First-principles data

Q: What does RPBE + defect scattering theory give for Cl on the Si site (ClSi) in dinickel silicide (Ni2Si) (space group #62) (remark: not checked against measurements)?
A: The residual resistivity in the dilute limit (averaged over directions) is 30.1 μΩ cm per at.%.

Task: estimate the LAK + defect scattering theory result for off-center Cl on the V site in vanadium trialuminide (Al3V) (space group #139) (TiAl3 prototype, Pearson symbol tI8) (remark: not checked against measurements; only the initial slope, as a whole at.% may add far less).
Answer: residual resistivity in the dilute limit (averaged over directions) 195 μΩ cm per at.%